c-In2O3, diffusion of interstitial Mn, path: the lowest for long-range travel, charge +2 / DFT-PBEsol (remark: not checked against measurements) / Em: 0.48 eV / pressure derivative of the migration barrier, dE_m/dP: 5.8 Å^3
ordered Hf0.5Zr0.5O2 (Pc), diffusion of interstitial W, an ordered alloy, path: the lowest for long-range travel along one line, charge +2 / DFT-r2SCAN (remark: not checked against measurements) / Em: 3.01 eV
WSi2 (I4/mmm), diffusion of interstitial Ti / PBEsol on r2SCAN geometries (remark: not checked against measurements) / in-plane migration barrier, (001) plane: 0.99 eV / upper bound on the 3D migration barrier: 2.94 eV
Pt (Fm-3m), Zr migration by the vacancy mechanism, path: the lowest for long-range travel, on Pt's site, paired with a vacancy of Pt / RPBE / Em: 1.34 eV
Al2La (Fd-3m), aluminum-on-lanthanum-site plus lanthanum monovacancy pair / DFT-r2SCAN (remark: this method missed its lab check on diffusion in compounds) / Em: 1.49 eV / activation enthalpy of diffusion, ΔHf + ΔHm, at stoichiometry and 300 °C: 4.59 eV
Mo2N (I4_1/amd), diffusion of interstitial W / PBEsol on r2SCAN geometries (remark: not checked against measurements; the host's order may not be its lowest; the perfect host can distort, which makes this less sure; a lower, rearranged form of the interstitial may be missing; a lower path may be missing) / diffusion barrier along [010]: 0.79 eV / upper bound on the 3D migration barrier: 0.87 eV / formation energy of the highest transition state for W migration, referenced to bulk W: 7.77 eV / migration barrier for purely interstitial diffusion, without occupying a host lattice site: 0.56 eV
MoSi2 (I4/mmm), vacancy-mediated Ta diffusion, on the Mo sublattice, in a pair with one Mo vacancy / optB86b-vdW on r2SCAN geometries (remark: not checked against measurements; a structure wasn't relaxed in its final electronic state; an upper bound; activation energies built on it missed their lab check) / in-plane migration barrier, (001) plane: 5.98 eV / upper bound on the 3D migration barrier: 8.91 eV / highest saddle-point energy for solute jumps, relative to the most stable solute–vacancy pair: 5.52 eV
Ru vacancy on the (10-12) surface of hcp Ru, in a larger cell of 128 sites, ideal cut, lowest-energy termination / DFT-PBEsol (remark: the same calculation in r2SCAN missed its lab check on pure metals' adatoms) / activation energy for migration along [010]: 1.24 eV / barrier height for migration crosswise to [010]: 2.65 eV
Al adatom on ZrAl(111) (CrB prototype, Al/Zr termination), unreconstructed surface, lowest-energy termination / RPBE (remark: the same calculation in r2SCAN missed its lab check on pure metals' adatoms; uses lower magnetic states in which it wasn't relaxed) / activation energy for migration along [10-1]: 0.86 eV / activation energy Q for [10-1] diffusion, formation plus migration, at exact stoichiometry and 300 °C: 1.41 eV / barrier height for migration crosswise to [10-1]: 1.06 eV / activation energy Q for diffusion transverse to [10-1], formation plus migration, at exact stoichiometry and 300 °C: 1.61 eV
Al8Mo3 (C2/m), native Al interstitial, beta = 101° / RPBE (remark: the same calculation in r2SCAN missed its lab check on diffusion in compounds) / a-axis diffusion barrier: 1.21 eV / Ea for diffusion ∥ a, including the formation energy, stoichiometric material at 300 °C: 4.86 eV / migration barrier along b: 0.08 eV / E_f + Em for diffusion along [010], stoichiometric crystal at 300 °C: 3.72 eV
the Ni vacancy on Si-terminated MnP-type NiSi(011), ideal cut, lowest-energy termination / RPBE (remark: the same calculation in r2SCAN missed its lab check on pure metals' adatoms; a lower path may exist; may not be converged with the cell's size) / barrier height for migration crosswise to [100]: 1.00 eV / activation energy Q for diffusion transverse to [100], formation plus migration, at exact stoichiometry and 300 °C: 1.72 eV
Rh (Fm-3m), Ge migration by the vacancy mechanism, path: the lowest for long-range travel, on Rh's site, paired with a vacancy of Rh / DFT-r2SCAN / Em: 1.48 eV
WN (Pm-3m), Ag migration by the interstitial mechanism / optB86b-vdW on r2SCAN geometries (remark: not checked against measurements) / migration barrier in all three dimensions: 3.82 eV / formation energy of the highest transition state for Ag migration, referenced to bulk Ag: 8.56 eV / energy cost of the true interstitial over the most stable form, where it replaces a host atom on its site: 0.75 eV / migration barrier for purely interstitial diffusion, without occupying a host lattice site: 3.06 eV
vacant Sc site on the Sc-terminated (100) facet of Al2Sc in the C15 structure, unreconstructed surface, lowest-energy termination / DFT-PBEsol (remark: the same calculation in r2SCAN missed its lab check on pure metals' adatoms; uses lower magnetic states in which it wasn't relaxed; this ideal face wouldn't be stable in equilibrium) / activation barrier for surface hopping along the faster of two axes at right angles: 2.04 eV / migration energy along the slower of two perpendicular surface directions: 3.05 eV
monoclinic HfO2, diffusion of interstitial Fe, path: the lowest for long-range travel, charge +3 / DFT-r2SCAN (remark: a change of spin could lower the barrier; not checked against measurements) / Em: 3.42 eV
Si, V_Si-mediated C_Si diffusion, path: the lowest for long-range travel, charge -1 / DD-r2SCAN / Em: 2.83 eV